{"compound": "Y2O3", "system": "neutral O vacancy, bixbyite, charge 0", "method": "hybrid DFT (HSE06)", "remark": "this method missed its lab check", "defect formation energy (DFE) w.r.t. one half of a free O2 molecule [eV]": 6.71}